DFT results

Task: estimate the r²SCAN result for the 102 O atoms in amorphous ternary oxide containing gallium and zinc in a mole ratio of 5 to 1 (defect-free, quenched sample 6) (remark: not checked against measurements; a learned potential made the glass).
Answer: standard deviation over atoms of the initial-state O 1s shift 0.44 eV, lowest initial-state O 1s binding-energy shift (relative to their mean) -1.05 eV and highest initial-state O 1s binding-energy shift (relative to their mean) 1.24 eV